Simulation summary

compound, symmetry, case, theory, remark, energy of formation [eV]
TiMnIrSn, F-43m, "neutral Ir-on-Mn antisite, 32-atom cell, from the pure elements", r2SCAN, "doubtful: the cells may be in different spin or electronic states, so their differences needn't come from the stated change", 0.48
FeZrF6, Fm-3m, "neutral V_Zr center, 32-atom supercell, referenced to the pure elements", PBEsol, -, 10.39
TaWN, P31m, "neutral V_N center (site 2 of 2), 27-atom supercell, referenced to the pure elements", MS-PBEl, doubtful: it includes the strain energy of another functional's geometry, 1.46
Ga8Te3Se4S, Pm, "neutral Te vacancy (site 3 of 3), 32-atom cell, from the pure elements", r²SCAN+rVV10, -, 2.71
YFe6Ga6, Immm, "neutral Fe-on-Ga antisite (site 2 of 3), 26-atom cell, from the pure elements", HSE06, doubtful: it includes the strain energy of another functional's geometry, 0.60
CuGeF6, P-1, "neutral Cu vacancy, 32-atom cell, from the pure elements", r²SCAN+D3(BJ)-ATM, -, 5.33
Y2PtAl, P4/mmm, "neutral Y_Al center, 32-atom supercell, referenced to the pure elements", r2SCAN, -, 1.65
Ag2CuTiS4, I-42m, "neutral V_Ti center, 40-atom supercell, referenced to the pure elements", PBEsol, -, 5.87